* α-quartz SiO2(10-10) with 7.6 × 10¹⁴ vicinal silanols cm⁻², etch step (*O)3SiF + HF(g) + HF(g) → (*O)2SiF2 + *OH + HF(g) (HF breaking the Si-O back bond, with a second HF as the proton's relay), 1.31 nm² cell: transition-state theory on HSE06-D3(BJ)//r²SCAN+rVV10 with a CCSD(T) cluster correction (remark: r2SCAN+rVV10 missed its lab check on barriers; a lower path may exist; the reference surface relaxed to a lower form) log10 of the elementary-step rate constant in s⁻¹ from the adsorbed state at T = 25 °C -30.5, log10 of the elementary-step rate constant in s⁻¹ from the adsorbed state at T = 250 °C -12.4, log10 of the elementary-step rate constant in s⁻¹ from the adsorbed state at T = 600 °C -2.8